Simulation summary

Formula; Symmetry; Case; Theory; Remark; Result
hexagonal Co1 Ge1 Ti1; P-62m; under 10 GPa; MS1; -; "D(E) averaged from about 0.2 eV below to about 0.2 eV above EF 0.446 states/eV per atom; spin polarization near EF 16.35 %; max. atomic spin moment ms 0.873 μ_B"
PuAu5; P6/mmm; -; DFT-LDA; -; "D(E) averaged from about 0.2 eV below to about 0.2 eV above EF 2.582 states/eV per atom; spin polarization near EF 86.76 %; max. atomic spin moment ms 5.180 μ_B"
monoclinic Al1 Fe6 Ga2; C2/m; -; r²SCAN; -; "D(E) averaged from about 0.2 eV below to about 0.2 eV above EF 0.348 states/eV per atom; spin polarization near EF -16.76 %; max. atomic spin moment ms 2.726 μ_B"
cubic Bi1 Hf6 In1; Pm-3; fixed Ti6InBi cell; r²SCAN; -; D(E) averaged from about 0.2 eV below to about 0.2 eV above EF 0.966 states/eV per atom
tetragonal Cr1 Cu1 Pd6; P4/mmm; -; optB88-vdW; not the ground state; "D(E) averaged from about 0.2 eV below to about 0.2 eV above EF 1.388 states/eV per atom; spin polarization near EF 34.06 %; max. atomic spin moment ms 2.697 μ_B"
tetragonal Ag1 Hf1; P4/nmm; -; DFT-LDA; -; "D(E) averaged from about 0.2 eV below to about 0.2 eV above EF 0.537 states/eV per atom; average electron speed at the Fermi level 4.966 10⁵ m/s"
orthorhombic Cd1 S1 Zr3; Cmcm; -; r²SCAN+D3(BJ)-ATM; -; D(E) averaged from about 0.2 eV below to about 0.2 eV above EF 0.831 states/eV per atom
Hf2NbAl; Cmcm; -; TASK; -; D(E) averaged from about 0.2 eV below to about 0.2 eV above EF 0.670 states/eV per atom
hexagonal C1 Ga1 Hf1 Mn1; P-6m2; without spin polarization; MVS; -; D(E) averaged from about 0.2 eV below to about 0.2 eV above EF 0.882 states/eV per atom
tetragonal In1 Pt1 Si1; P4/nmm; +0.75% [110] uniaxial strain; r²SCAN; -; "D(E) averaged from about 0.2 eV below to about 0.2 eV above EF 0.297 states/eV per atom; E_strain 0.337 meV atom⁻¹; σ (uniaxial, tension positive) 0.619 GPa"
tetragonal Al1 As1 In2 P2; I4/mmm; -; GGA-PBEsol; -; "D(E) averaged from about 0.2 eV below to about 0.2 eV above EF 0.482 states/eV per atom; GH 32.36 GPa; Hill-averaged Young's modulus 86.24 GPa; C11 137.5 GPa; C12 78.20 GPa; C13 44.78 GPa"
trigonal Co1 Pd2 Si4 Ti2; P-3m1; ε = +1.6% along [11-20], all other strain components zero; DFT-LDA; -; "D(E) averaged from about 0.2 eV below to about 0.2 eV above EF 0.573 states/eV per atom; E_strain 2.901 meV atom⁻¹; σ (uniaxial, tension positive) 3.920 GPa"
monoclinic Ge3 Mo2 Si3 Ti1; C2; -1.2% [010] uniaxial strain; DFT-LDA; -; D(E) averaged from about 0.2 eV below to about 0.2 eV above EF 0.385 states/eV per atom
Mo1 S2 Se2 Ta1; -; 2D form, uniaxial strain εxx = +1%, x ∥ shortest lattice vector; GGA-PBEsol; -; "D(E) averaged from about 0.2 eV below to about 0.2 eV above EF 0.548 states/eV per atom; E_strain 1.056 meV atom⁻¹; in-plane uniaxial stress (+ tensile, − compressive) 1.100 N/m"
tetragonal Mg1 Pd5 Sn1; P4/mmm; -; BLYP; -; D(E) averaged from about 0.2 eV below to about 0.2 eV above EF 0.567 states/eV per atom
A15 V3Sn; -; -1.5% biaxial strain parallel to (111), zero out-of-plane strain; HSE12s; -; "D(E) averaged from about 0.2 eV below to about 0.2 eV above EF 0.809 states/eV per atom; E_strain 8.113 meV atom⁻¹; ⟨σ∥⟩ (tension positive) -6.091 GPa"